Computed values

Within HSE06 (partly with r²SCAN force constants) + T-matrix and Boltzmann transport, As on C's site in 4H-SiC in P63mc (4H polytype, hexagonal (h) C site, charge +1, no free-carrier scattering, averaged over directions) (remark: the same calculation in r2SCAN missed its lab check on dopants that give free carriers; the defect's scattering is probably a little low) is found to have a lattice thermal conductivity at 300 K (1e17 defects/cm³) of 469 W/(m K), a lattice thermal conductivity at 300 K (1e18 defects/cm³) of 446 W/(m K), a lattice thermal conductivity at 300 K (1e19 defects/cm³) of 354 W/(m K) and a lattice thermal conductivity at 300 K (1e20 defects/cm³) of 194 W/(m K).

Within HSE06 (partly with r²SCAN force constants) + T-matrix and Boltzmann transport, Ru<sub>Al</sub> in alpha-Al<sub>2</sub>O<sub>3</sub> in #167 (q = -1, defect density 1×10²⁰ cm⁻³, without phonon-carrier scattering, orientational average) (remark: the same calculation in r2SCAN missed its lab check on dopants that give free carriers) is found to have a lattice thermal conductivity at 300 K (with only the defect's mass change) of 29.8 W/(m K).

B on Ga's site in α-Ga2O3 in R-3c (neutral, B relaxed off the site, averaged over directions) was studied in HSE06 (partly with r²SCAN force constants) + T-matrix and Boltzmann transport (remark: the same calculation in r2SCAN missed its lab check; the change in the bonds probably reaches beyond the atoms calculated), where its lattice thermal conductivity at 300 K (1e17 defects/cm³) equals 14.7 W/(m K), its lattice thermal conductivity at 300 K (1e18 defects/cm³) equals 14.7 W/(m K), its lattice thermal conductivity at 300 K (1e19 defects/cm³) equals 14.4 W/(m K), its lattice thermal conductivity at 300 K (1e20 defects/cm³) equals 12.4 W/(m K) and its lattice thermal conductivity at 300 K (1e21 defects/cm³) equals 7.29 W/(m K).

Within HSE06 (partly with r²SCAN force constants) + T-matrix and Boltzmann transport, Sb<sub>C</sub> in diamond (C) (q = +1, no scattering by free electrons or holes) (remark: the same calculation in r2SCAN missed its lab check on dopants that give free carriers; rough, as it's largely extrapolated to long waves; from a small supercell, whose images affect the defect strongly) is found to have a lattice thermal conductivity at 300 K (1e21 defects/cm³) of 124 W/(m K).

Within PBEsol (partly with r²SCAN force constants) + T-matrix and Boltzmann transport, Ca<sub>Al</sub> in w-AlN (defects of charge -1, no scattering by free electrons or holes, mean over crystal directions) (remark: the same calculation in r2SCAN missed its lab check on dopants that give free carriers; the defect's scattering is probably a little low) is found to have a lattice thermal conductivity at 300 K (1e17 defects/cm³) of 312 W/(m K), a lattice thermal conductivity at 300 K (1e18 defects/cm³) of 305 W/(m K), a lattice thermal conductivity at 300 K (1e19 defects/cm³) of 260 W/(m K), a lattice thermal conductivity at 300 K (1e20 defects/cm³) of 149 W/(m K) and a lattice thermal conductivity at 300 K (1e21 defects/cm³) of 53.9 W/(m K).

Bi on Ga's site in zinc-blende GaAs in F-43m (neutral, 1e20 defects/cm³) was studied in HSE06 (partly with r²SCAN force constants) + T-matrix and Boltzmann transport (remark: the same calculation in r2SCAN missed its lab check; from a small supercell, whose images affect the defect strongly), where its lattice thermal conductivity at 300 K (free paths limited by boundaries to 20 nm) equals 5.55 W/(m K), its lattice thermal conductivity at 300 K (free paths limited by boundaries to 100 nm) equals 9.91 W/(m K) and its lattice thermal conductivity at 300 K (free paths limited by boundaries to 1000 nm) equals 14.4 W/(m K).

Within HSE06 (partly with r²SCAN force constants) + T-matrix and Boltzmann transport, O<sub>i</sub> in wurtzite GaN in #186 (charge -2, defect conc. 1E20 cm-3, w/o free-carrier scattering) (remark: the same calculation in r2SCAN missed its lab check on dopants that give free carriers; the defect's scattering is probably a little low) is found to have a lattice thermal conductivity at 300 K (perpendicular to c) of 103 W/(m K) and a lattice thermal conductivity at 300 K (along c) of 99.3 W/(m K).

Within HSE06 (partly with r²SCAN force constants) + T-matrix and Boltzmann transport, Mg on Ga's site in ZnInGaO4 in R3m (ordered model, charge -1, no free-carrier scattering, 1e20 defects/cm³, averaged over directions) (remark: the same calculation in r2SCAN missed its lab check on dopants that give free carriers; the defect's scattering is probably a little low; the real, disordered material conducts heat much less well) is found to have a lattice thermal conductivity at 300 K (with only the defect's force-constant change) of 24.7 W/(m K).

Within HSE06 (partly with r²SCAN force constants) + T-matrix and Boltzmann transport, P<sub>B</sub> in cubic BAs in #216 (net charge: +1, unpaired electrons: 1, free-carrier scattering omitted) (remark: the same calculation in r2SCAN missed its lab check on dopants that give free carriers; leaves out scattering by the defect's spin or reorientation; rough, as its electronic state depends on the k-points) is found to have a lattice thermal conductivity at 300 K (1e17 defects/cm³) of 1590 W/(m K), a lattice thermal conductivity at 300 K (1e18 defects/cm³) of 1310 W/(m K), a lattice thermal conductivity at 300 K (1e19 defects/cm³) of 543 W/(m K) and a lattice thermal conductivity at 300 K (1e20 defects/cm³) of 121 W/(m K).

Er<sub>Si</sub> in β-Si<sub>3</sub>N<sub>4</sub> (defects of charge -1, no scattering by free electrons or holes, mean over crystal directions) was studied in PBEsol (partly with r²SCAN force constants) + T-matrix and Boltzmann transport (remark: the same calculation in r2SCAN missed its lab check on dopants that give free carriers; the defect's scattering is probably a little low; this method makes the pure crystal's conductivity far too high), where its lattice thermal conductivity at 300 K (1e17 defects/cm³) equals 162 W/(m K), its lattice thermal conductivity at 300 K (1e18 defects/cm³) equals 152 W/(m K), its lattice thermal conductivity at 300 K (1e19 defects/cm³) equals 108 W/(m K) and its lattice thermal conductivity at 300 K (1e20 defects/cm³) equals 41.8 W/(m K).

P<sub>Hf</sub> in monoclinic HfO<sub>2</sub> (orientationally averaged, 1×10²⁰ cm⁻³ defects in the +1 charge state, P displaced from the lattice site on relaxation, without phonon–carrier scattering) was studied in PBEsol (partly with r²SCAN force constants) + T-matrix and Boltzmann transport (remark: the same calculation in r2SCAN missed its lab check on dopants that give free carriers; the defect's scattering is probably a little low; the host's anharmonic force constants fit less well than usual), where its lattice thermal conductivity at 300 K (free paths limited by boundaries to 20 nm) equals 4.12 W/(m K), its lattice thermal conductivity at 300 K (free paths limited by boundaries to 100 nm) equals 5.77 W/(m K) and its lattice thermal conductivity at 300 K (free paths limited by boundaries to 1000 nm) equals 7.75 W/(m K).